[r2SCAN's bands fitted to HSE06's (with spin-orbit coupling)] Sr₂PdH₄ (Pnma), temperature: 600, bands: hse06, doping: 21: Eg used (HSE06+SOC, < 0 for band overlap) = 2.52 eV
[r2SCAN's bands fitted to HSE06's (with spin-orbit coupling)] Li₄CaSb₂ (P6₃/mmc), temperature: 600, bands: hse06, doping: 20: Eg used (HSE06+SOC, < 0 for band overlap) = 0.74 eV
[r2SCAN's bands fitted to HSE06's (with spin-orbit coupling)] Li3NbS4 (P-43m), temperature: 600, bands: hse06, doping: 21: Eg used (HSE06+SOC, < 0 for band overlap) = 3.76 eV
[r2SCAN's bands fitted to HSE06's (with spin-orbit coupling)] Rb₂CaH₄ (I4/mmm), temperature: 600, bands: hse06, doping: 21: Eg used (HSE06+SOC, < 0 for band overlap) = 4.42 eV